crystal	symmetry	system	method	remark	result
monoclinic HfO2	-	Ti-vacancy pair (Ti(Hf)–Vac(O)), on the O site with 3 Hf neighbours at a mean 2.08 Å, net spin 1 μB at charge +1 and 2 μB at charge 0	HSE06 + one-dimensional multiphonon theory	a real capture probably passes through an excited state; near or past the s-wave limit, so it only shows fast capture; such values missed their lab check badly, and real capture can be far faster	σ_n (direct multiphonon, 300 K, q = +1) 4.9e-14 cm²; σ_n (direct multiphonon, 150 K, q = +1) 6.4e-14 cm²; σ_n (direct multiphonon, 450 K, q = +1) 4.5e-14 cm²; direct multiphonon electron capture coefficient at 300 K for the defect in charge state +1 4.6e-07 cm³/s; local Arrhenius activation energy of the electron-capture cross-section σ_n at about 300 K, trap charge +1 before capture -0.01 eV
HCOOH* dissociation to COOH* + H* on I/Mo(321) with 5.4 I atoms/nm²	-	1.11 nm² cell	harmonic transition-state theory on rev-vdW-DF2	this method missed its lab check on clean surfaces' barriers; the layer rearranges into a higher form than its reference, and a lower one may exist; any barrier to entering the layer is left out; no saddle, as the path falls straight to the products	log10 of the reactive sticking coefficient at 300 °C, neglecting site blocking by the layer -1.7
hexagonal GeO2	-	H at an interstitial site (H(i)), net spin 0 μB at charge +1 and 1 μB at charge 0	DFT-r2SCAN	one charge is never the lowest (negative U); from an extrapolated curve; such values missed their lab check	ΔE_rel at q = 0, initial geometry q = +1 1.88 eV; Huang–Rhys factor on the q = 0 potential energy surface, starting from the q = +1 structure 82
amorphous InGaO_x (In/Ga = 2/1)	-	O atom (bonded to 1 In and 2 Ga; 3.32 Å from the defect) at interstitial H (charge -1; as a hydroxyl; nearest metals In at 2.4 Å, In at 2.5 Å, In at 2.5 Å, In at 2.9 Å and Ga at 3.2 Å)	DFT-r2SCAN	such values missed their lab check; a learned potential made the glass; it may ionize in a larger cell; metals trap two of the electrons, and in HSE06 such forms are almost never as stable as charge +1; includes a lasting rearrangement of the glass	¹⁷O NMR quadrupolar coupling parameter C_Q 5.58 MHz; asymmetry parameter of the nuclear quadrupole interaction 0.28
HCO* → CH* + O*, Al/Cu-terminated θ-CuAl2(101)	-	-	rev-vdW-DF2	-	C-O bond length in the transition state (breaking bond) 1.88 Å; imaginary frequency of the transition state (magnitude, rigid slab) 373 1/cm; Bader charge on the adsorbate in the transition state (net) -2.55 e; ZPE correction to the forward barrier -0.06 eV
O-deficient site (V_O) with added N close to the a-HfO2/a-SiO2 interface	-	5.5 Å into the amorphous HfO2 from interface 1	DFT-HSE06	one site in one model; the passivant doesn't stay bonded at the defect; the defect moves or rebonds away from this site; includes a wider rearrangement of the stack; an unsure charge correction; this method missed its lab check	(+5/+4) charge transition level above the VBM of amorphous HfO2 1.85 eV
bare (001) surface of C54-TiSi2	-	Cl atom (bonded to Ti of the surface; one of 2 alike) of reacted SOCl2 (split into S (on Si and Ti), O (on Si and Ti) and 2 × Cl (on Ti)), coverage 0.64 per nm²	RPBE ΔSCF on r2SCAN+rVV10 geometries	its lab check passed, but had no case like this; the thin slab distorts; the surface is metastable, as it has a lower form; other products may be lower	E_B(Cl 2p3/2) (E_F = 0, calibrated to one experimental line) 197.97 eV
Ti-doped t-HfO2 (P42/nmc, 6.25% Ti on cation sites)	-	clamped to the polar phase's (001) plane at 0% biaxial strain, in its own lowest orientation, one quasi-random Hf30Ti2O64 cell	HSE06 on r2SCAN+rVV10 geometries	the same calculation in r2SCAN+rVV10 missed its lab check; the tetragonal cell is distorted, and is tetragonal only on average	energy relative to the polar orthorhombic Pca2_1 film 48.4 meV per formula unit
substitutional beryllium on an molybdenum site in a-Mo2C	-	mean over sites	RPBE on r2SCAN geometries	not checked against measurements; a learned potential made the glass; sites were chosen for an easy hop of the host's atom	binding energy to a neighboring Mo vacancy (positive = attractive) -0.02 eV; migration energy for exchange with a neighbouring Mo vacancy 0.64 eV; vacancy-mechanism activation energy referenced to Mo self-diffusion, ΔE_m − E_b with E_b positive for attraction -0.16 eV
Au adatom on bare InP(110)	-	-	r2SCAN+rVV10	-	nearest-neighbor P distance at the lowest-energy site 2.36 Å; height h at the preferred adsorption site, above the top atom of the clean surface 0.65 Å; net Bader charge at the lowest-energy adsorption site -0.31 e; unsigned Hirshfeld spin moment of the adatom in its ground-state adsorption site 0.29 μ_B
amorphous Si3N4 with 4.3 NH2 and 4.3 NH per nm²	-	band of the antisymmetric deformation of CH3 bonded to Si (6 modes per cell) at the reacting site after the step N-H* + SiMe3(NMe2) → N-SiMe3* + HNMe2, 1.2 nm² cell	r2SCAN+rVV10	such values missed their lab check in r2SCAN+rVV10; one small patch, and a learned potential made the glass; the product may have lower forms	position of the band's lowest-lying mode in the harmonic approximation 1428 1/cm; maximum harmonic wavenumber among the band's modes 1458 1/cm
β-Ga2O3	-	Hf-Li pair (Hf(Ga)–Li(Ga)), charge +1, spin 1, on the Ga site with 4 O at a mean 1.84 Å and the Ga site with 6 O at a mean 2.00 Å, about C1 symmetry, nucleus: O with 1 Li at 1.94 Å and 2 Ga at 2.01 to 2.02 Å, with the most spin	r2SCAN on HSE06 geometries	-	electric quadrupole interaction constant eQV_zz/h of O-17 -13.4 MHz; atomic spin population (Voronoi partitioning) 0.856 electrons
non-crystalline GeS2	-	reaction Ge-S + H2 → Ge-H + H-S of one molecule with one Ge-S bond, at one 2.22 Å bond picked as typical, with the attacked Ge bonded to 4 S, and the leaving S to 2 Ge at an angle of 106° to the bond	r2SCAN on r2SCAN+rVV10 geometries	not checked against measurements; a learned potential made the glass	ΔE(free molecule + empty glass → pre-reaction complex) 0.01 eV
4H-SiC	P63mc	S on C's site next to a vacancy of Si, 4H polytype, charge +1, spin 3/2, on the hexagonal site of Si and the quasi-cubic site of C, about Cs symmetry, nucleus: Si with 4 C at 1.84 to 1.89 Å, 1.84 Å from the atom with the most spin, mean of 4 alike	PBEsol on HSE06 geometries	a state with opposed spins is lower; the ground state is unsure	atomic spin population (Voronoi partitioning) 0.014 electrons
rhombohedral YOF	R-3m	Br on O's site, with the pure elements as reservoirs	DFT-HSE06	not checked against measurements	defect formation energy E^f for a mid-gap Fermi level 5.07 eV; defect charge state q (E_F at midgap) 1 e; E_f(q = +1, E_F = E_VBM) 1.75 eV; E_f(q = 0, E_F = E_VBM) 7.32 eV; E_f(q = -1, E_F = E_VBM) 13.26 eV
gas-phase proton-transfer reaction Hf(OH)Cl3 + H2O → Hf(OH)2Cl2 + HCl	-	-	ωB97M-V//ωB97X-D3(BJ)	this method missed its lab check on activation energies; the saddle lies below the separated products	enthalpy of activation at 298 K (singlet pathway, from separated reactants) 14.3 kJ mol⁻¹
cobalt-containing Σ = 3 (112)[1-10] symmetrical tilt boundary in face-centred cubic Rh	-	1.41 solute atoms per nm²	DFT-r2SCAN	this method missed its lab check	strongest-binding-site segregation energy, relative to the most stable site in bulk Rh (negative if bound) -0.12 eV
IrSi	Pnma	I at an interstitial site (I(i)), I takes a site of Si and pushes that atom out, under 1 bar each of HI and H2, if no compound forms	PBEsol on rescaled r2SCAN geometries	not checked against measurements; the lowest interstitial has a host atom off its site, which may take a high barrier to reach; the small cell strains the interstitial, raising its energy	log₁₀ solubility of I (I/host atomic ratio) at 100 °C -83.8; log₁₀ solubility of I (I/host atomic ratio) at 400 °C -48.8; log₁₀ solubility of I (I/host atomic ratio) at 800 °C -32.4
monoclinic (P21/c) HfO2 with La on 12.5% of the cation sites and compensating vacancies on 3.12% of the O sites, with the dopants filling adjacent cation planes in turn, normal to the polar phase's c axis	-	stress-free, Hf28La4O62 cell	DFT-HSE06	not checked against measurements	theoretical bandgap (counting any defect levels) 5.66 eV
PtAl	P213	free-standing (100) slab, 1.22 nm thick,, 10 atomic layers, both faces Al/Pt-terminated and cut 0.92 Å above the next Al/Pt layer, with 4.2 O atoms/nm² adsorbed in an ordered layer on the top face, 300 K, current along the more conductive in-plane <100> axis	RPBE on rescaled r2SCAN geometries	not checked against measurements	ballistic conductance per unit width at E − E_F = -0.2 eV 5.07 G₀/nm; ballistic conductance per unit width at E − E_F = -0.1 eV 5.09 G₀/nm; ballistic conductance per unit width at E − E_F = +0.1 eV 3.36 G₀/nm; ballistic conductance per unit width at E − E_F = +0.2 eV 3.89 G₀/nm
amorphous InZnO_x (In/Zn = 2/1)	-	In atom (bonded to 5 O; 3.98 Å from the defect) at interstitial H (charge +1; as a hydroxyl; nearest metals In at 2.6 Å, In at 2.6 Å, In at 2.7 Å, Zn at 2.8 Å and Zn at 2.9 Å)	DFT-r2SCAN	such values missed their lab check, which had only other elements; a learned potential made the glass	¹¹⁵In NMR quadrupolar coupling parameter C_Q 315 MHz; asymmetry parameter of the nuclear quadrupole interaction 0.46
bare Cu(100)	-	Ti atom (in C6H18N3Ti; bonded to 3 N, and to 3 Cu of the surface) of the adsorbed product of the step Ti(NMe2)4 → Ti(NMe2)3* + NMe2*, coverage 0.99 per nm²	r2SCAN on r2SCAN+rVV10 geometries	the product may have lower forms	Ti Bader charge (ground state) 1.82 e; final-state partial charge on Ti from Bader analysis, including the charge of the core hole 1.43 e; core-hole-induced increase in the adsorbate's Bader electron count (overestimates CT) 1.13
(110)-oriented GaP with a clean surface	-	etch step CCl4(g) → CCl3 (near the surface, with no covalent bond to it) + Cl (on 1 Ga) (CCl4 breaking its C-Cl bond), 1.25 nm² cell	r2SCAN+rVV10	not checked against measurements	adsorption energy of the reactant in the initial state, negative when bound -0.47 eV; reaction energy relative to the separated reactants -0.30 eV
the reaction SiH3N(CH3)2* → N(CH3)2* + SiH3* on Si-terminated tetragonal MoSi2(112) precovered with 1.8 C6H6 per nm²	-	1.65 nm² cell	harmonic transition-state theory on r2SCAN+rVV10//rev-vdW-DF2	the same calculation in rev-vdW-DF2 missed its lab check on clean surfaces' barriers; the barrier may be too high, as the path starts above the reactants' lowest state; the surface itself rearranges; any barrier to entering the layer is left out; may be too fast, as any rise to the separated fragments isn't counted	log10 of the reactive sticking coefficient at 300 °C, neglecting site blocking by the layer -8.2
bixbyite In2O3	Ia-3	O-site C (C(O)), net spin 1 μB at charge +5 and 0 μB at charge +4, in a metastable form at charge +4	DFT-HSE06	it has rearranged away from the named sites; one charge is never the lowest (negative U); the same atoms are lower as another defect; an unsure charge correction; the host also self-traps holes; such values missed their lab check	emission bandwidth at 0 K for hole capture by a center of charge +4 0.40 eV
H2O2* on hfac-precovered Ir(111) (1.9 hfac/nm²)	-	1.61 nm² cell, hfac: hexafluoroacetylacetonate	rev-vdW-DF2	an adsorbed state may be short-lived	net charge of the adsorbed species by Bader analysis 0.14 e; adsorption-induced work function shift Δφ -0.09 eV; upper end of the adsorbate's harmonic vibrational spectrum 3142 1/cm
amorphous InGaZnO4 of low density (5.24 g/cm³)	-	Ga atom (bonded to 4 O; 2.24 Å from the defect) at an O vacancy holding one H (charge -1; as H on metal; the missing O was bonded to 1 In, 1 Ga and 1 Zn; nearest metals Ga at 1.5 Å, Zn at 1.7 Å, In at 2.3 Å, Zn at 3.0 Å and Zn at 3.3 Å)	HSE06 on r2SCAN geometries	such values missed their lab check; a learned potential made the glass; it may ionize in a larger cell; metals trap two of the electrons, and in HSE06 such forms are almost never as stable as charge +1	C_Q (e²qQ/h) of ⁷¹Ga 13.3 MHz
Ru2Al3	I4/mmm	Ru-site Ge (Ge(Ru))	PBEsol on r2SCAN geometries	not checked against measurements	solution energy of Ge relative to bulk Ge and bulk Ru 2.09 eV
h-BN	P63/mmc	Be on B's site next to Be on B's site, at the measured lattice, charge +1, spin 3/2, about C1 symmetry, nucleus: N with 2 B at 1.42 to 1.44 Å and 1 Be at 1.57 Å, 2.75 Å from the atom with the most spin	r2SCAN on HSE06 geometries	-	¹⁴N nuclear quadrupole coupling constant 3.33 MHz; atomic spin population (Voronoi partitioning) 0.302 electrons
diamond (C)	-	NV center (N(C)–Vac(C)), net spin 1 μB at charge 0 and 2 μB at charge -1	HISS	may be a broken-symmetry spin state; such values missed their lab check	ΔE_rel at q = 0, initial geometry q = -1 0.13 eV; Huang–Rhys factor on the q = 0 potential energy surface, starting from the q = -1 structure 1.5; effective mode energy in charge state 0, one-dimensional 0/-1 configuration coordinate 85 meV; ΔE_rel at q = -1, initial geometry q = 0 0.12 eV; Huang–Rhys factor on the q = -1 potential energy surface, starting from the q = 0 structure 1.4; effective mode energy in charge state -1, one-dimensional 0/-1 configuration coordinate 83 meV
third transition state in the aqueous cleavage of the Si-N bond of SiCl(OH)2-NHSiH3 (a cluster model of nitride with leftover Cl) by F⁻	-	3 further explicit waters, etchant at 1 mol/L, associative path; at this point: Si-N breaks	ωB97M-V/SMD//B3LYP-D4	-	WBI of the Si–N bond to the leaving group 0.21; central Si atomic charge (IAO) 1.79 e; IAO charge on the leaving N -0.99 e
Ge	Fd-3m	helium interstitial at the 30° Shockley partial, Burgers vector 1/6⟨112⟩, line along ⟨110⟩, glide plane (111), core structure: glide set, with its core atoms paired along the line, one defect per 16.1 Å of line	dielectric-dependent r2SCAN hybrid on r2SCAN geometries	the same calculation in r2SCAN missed its lab check in Si; an electronic state is unsure	binding energy to the dislocation in charge state 0 (positive = attractive) 0.56 eV